First-principles data

Calculations on Li2Pb2PSb (R3m) with AM05 yield a DOS within ~0.2 eV of E$_F$ of 0.181 states/eV per atom.

With MS-PBEl, we obtain for Sr$_2$RuGa (R3m) (+0.75% (0001) biaxial strain) a DOS within ~0.2 eV of E$_F$ of 0.815 states/eV per atom, a mean Fermi velocity ⟨v$_F$⟩ of 3.733 10⁵ m/s, an elastic strain energy of 1.103 meV/atom and an average of the two in-plane principal stresses (tension taken as positive) of 0.727 GPa.

Calculations on LuAuF$_6$ (R$\bar{3}$) with GGA-PBEsol (remark: doubtful) yield a DOS within ~0.2 eV of E$_F$ of 0.813 states/eV per atom.

With WC, we obtain for Sc$_3$ZnN (P6$_3$/m) a DOS within ~0.2 eV of E$_F$ of 0.523 states/eV per atom.

With r2SCAN+SOC, we obtain for In$_4$BP$_5$ (R3m) a DOS within ~0.2 eV of E$_F$ of 0.028 states/eV per atom.

Calculations on MgCd$_2$Sb$_2$ (P$\bar{3}$m1) (constrained to the MgCd$_2$As$_2$ lattice) with WC yield a DOS within ~0.2 eV of E$_F$ of 0.201 states/eV per atom.

With r2SCAN+SOC, we obtain for LaScGa2 (P4/mmm) a DOS within ~0.2 eV of E$_F$ of 0.560 states/eV per atom and a mean Fermi velocity ⟨v$_F$⟩ of 4.102 10⁵ m/s.

Calculations on RuPt3 (P4/mmm) with PBEsol+SOC yield a DOS within ~0.2 eV of E$_F$ of 1.247 states/eV per atom and a mean Fermi velocity ⟨v$_F$⟩ of 3.343 10⁵ m/s.

With GGA-PBEsol, we obtain for Ca2CuO4 (I4/mmm) (on the lattice of Sr2CuO4) a DOS within ~0.2 eV of E$_F$ of 0.581 states/eV per atom.

Calculations on Ba2Ga3Si (P-6m2) with optPBE-vdW yield a DOS within ~0.2 eV of E$_F$ of 0.632 states/eV per atom.

With r²SCAN, we obtain for IrRhCuSi (F-43m) a DOS within ~0.2 eV of E$_F$ of 0.320 states/eV per atom, a mean Fermi velocity ⟨v$_F$⟩ of 6.679 10⁵ m/s, an intraband plasma frequency ω$_p$ (isotropic average) of 5.857 eV and a product of resistivity and electron mean free path, averaged over directions of 11.19 10⁻¹⁶ Ω m².

With GGA-PBEsol, we obtain for HfTiMn4 (F-43m) a DOS within ~0.2 eV of E$_F$ of 1.127 states/eV per atom, a DOS spin polarization near E$_F$ of 27.10 %, an arithmetic mean of the Voigt and Reuss shear moduli of 63.64 GPa, an E$_{Hill}$ of 173.9 GPa, an elastic stiffness constant C$_{11}$ of 290.3 GPa and an elastic stiffness constant C$_{12}$ of 180.8 GPa.

With GGA-PBEsol, we obtain for SrNi$_2$B$_2$N (I4/mmm) (constrained to the SrRh$_2$B$_2$N lattice) a DOS within ~0.2 eV of E$_F$ of 0.543 states/eV per atom, an intraband plasma frequency ω$_p$ (isotropic average) of 4.325 eV, a free-carrier plasma energy in the ab plane of 4.580 eV, an intraband plasma frequency ω$_p$ (E ∥ c) of 3.761 eV, a product of resistivity and electron mean free path, averaged over directions of 11.17 10⁻¹⁶ Ω m² and an in-plane ρλ product of 9.757 10⁻¹⁶ Ω m².

With WC, we obtain for WAlB (Cmcm) a DOS within ~0.2 eV of E$_F$ of 0.214 states/eV per atom.

Calculations on Hf3TaO (Pm-3m) (+4.5% uniaxial strain along [110], other dimensions held) with r²SCAN yield a DOS within ~0.2 eV of E$_F$ of 0.460 states/eV per atom, an elastic strain energy of 30.80 meV/atom and a uniaxial normal stress (compression negative) of 12.00 GPa.

Calculations on Sc3Te2Se (P-3m1) (-3% uniaxial strain along [0001]) with GGA-PBEsol yield a DOS within ~0.2 eV of E$_F$ of 0.699 states/eV per atom, an elastic strain energy of 3.364 meV/atom and a uniaxial normal stress (compression negative) of -1.611 GPa.

With MS0, we obtain for Pt$_3$Rh (Pm$\bar{3}$m) (under an applied pressure of 2 GPa) a DOS within ~0.2 eV of E$_F$ of 1.622 states/eV per atom.

With GGA-PBEsol, we obtain for Mo$_3$TiC$_2$Sn$_2$ (P3m1) (remark: doubtful: the average over energy may be far from the value at the Fermi level itself, and can even change the other way) a DOS within ~0.2 eV of E$_F$ of 0.535 states/eV per atom.

Calculations on ScLa$_2$Al$_2$ (Cmmm) with GGA-PBEsol yield a DOS within ~0.2 eV of E$_F$ of 1.248 states/eV per atom, an arithmetic mean of the Voigt and Reuss shear moduli of 27.66 GPa, an E$_{Hill}$ of 69.03 GPa, an intraband plasma frequency ω$_p$ (isotropic average) of 3.149 eV, a product of resistivity and electron mean free path, averaged over directions of 16.27 10⁻¹⁶ Ω m² and a Poisson's ratio (Hill) of 0.248.

Calculations on ordered Rb$_{0.5}$K$_{1.5}$N$_2$F (Cm) (under an applied pressure of 10 GPa) with r²SCAN yield a DOS within ~0.2 eV of E$_F$ of 0.359 states/eV per atom.

With optB86b-vdW, we obtain for TaRhCoZn (I$\bar{4}$m2) (under an applied pressure of 20 GPa) a DOS within ~0.2 eV of E$_F$ of 0.354 states/eV per atom and a mean Fermi velocity ⟨v$_F$⟩ of 5.427 10⁵ m/s.

With DFT-LDA, we obtain for MgLuAu$_2$Zn$_2$ (P$\bar{3}$m1) a DOS within ~0.2 eV of E$_F$ of 0.411 states/eV per atom.

With optB88-vdW, we obtain for Ti2Pt2Ni2InAl (P-4m2) (at 9 GPa) a DOS within ~0.2 eV of E$_F$ of 0.812 states/eV per atom.

With r2SCAN+rVV10, we obtain for Sc2ZrN2 (R-3m) a DOS within ~0.2 eV of E$_F$ of 0.478 states/eV per atom.

Calculations on AgGeP$_2$ (I$\bar{4}$2d) with WC yield a DOS within ~0.2 eV of E$_F$ of 0.520 states/eV per atom.

Calculations on Sr$_2$IrAuC (P4/mmm) with DFT-LDA yield a DOS within ~0.2 eV of E$_F$ of 0.347 states/eV per atom.

With r²SCAN, we obtain for ZrAuZn$_2$ (P4/mmm) a DOS within ~0.2 eV of E$_F$ of 0.733 states/eV per atom, a mean Fermi velocity ⟨v$_F$⟩ of 4.840 10⁵ m/s, an intraband plasma frequency ω$_p$ (isotropic average) of 5.856 eV, a free-carrier plasma energy in the ab plane of 6.483 eV, an intraband plasma frequency ω$_p$ (E ∥ c) of 4.337 eV and a product of resistivity and electron mean free path, averaged over directions of 8.705 10⁻¹⁶ Ω m².

Calculations on Ba$_2$N (P4/nmm) (constrained to the Ba$_2$O lattice) with GGA-PBEsol yield a DOS within ~0.2 eV of E$_F$ of 0.632 states/eV per atom.

Calculations on PdNi$_2$Ga (P4/mmm) with DFT-LDA yield a DOS within ~0.2 eV of E$_F$ of 1.039 states/eV per atom, a mean Fermi velocity ⟨v$_F$⟩ of 2.463 10⁵ m/s, a DOS spin polarization near E$_F$ of -23.50 % and a maximum atom-resolved spin moment of 0.251 μB.

With SG4, we obtain for Sn2Pb3Si3 (Cmm2) a DOS within ~0.2 eV of E$_F$ of 0.189 states/eV per atom.

With HSE, we obtain for TaRuRhCu (Pmmm) a DOS within ~0.2 eV of E$_F$ of 0.579 states/eV per atom and a mean Fermi velocity ⟨v$_F$⟩ of 4.013 10⁵ m/s.

Calculations on Pd$_5$Pt (P4/mmm) (constrained to the Pd$_5$Ni lattice) with HISS yield a DOS within ~0.2 eV of E$_F$ of 1.126 states/eV per atom.